Simulation summary

Crystal & Method & Remark & 0 K thermochemical limit for the reaction [eV] \\
\hline
ionizing collision of an electron with a free GeCl$_{2}$ molecule producing GeCl + Cl⁺ + 2e & B2GP-PLYP-D3(BJ)//ωB97X-D3(BJ) & not checked against measurements & 16.93 \\
reaction W(CO)$_{5}$(NH$_{3}$)(g) + e⁻ → W(CO)$_{4}$(NH$_{3}$)(g) + CO⁺(g) + 2e⁻ & ωB97M-V//ωB97X-D3(BJ) & not checked against measurements & 15.92 \\